DFT results

We ran r2SCAN on an O atom (of a hydroxyl; neighbours Zn at 2.12 Å (which has 4 O), In at 2.17 Å (5 O), In at 2.21 Å (6 O); H at 0.986 Å; 0.99 Å from the defect) at interstitial H (charge +1; as a hydroxyl; nearest metals In at 2.5 Å, Zn at 2.6 Å, In at 2.6 Å, Zn at 2.7 Å and Ga at 2.9 Å) in amorphous InGaZnO4 of low density (5.53 g/cm³) (remark: not checked against measurements; a learned potential made the glass; includes a lasting rearrangement of the glass; without the cell's charged background, about 0.2 eV higher per unit of positive charge; with the core hole its sign may differ) and found that its initial-state contribution to the O 1s binding energy shift from the average over O atoms in the defect-free film is 0.92 eV and its initial-state chemical shift of the O 1s XPS binding energy from the same atom's defect-free value is 0.73 eV.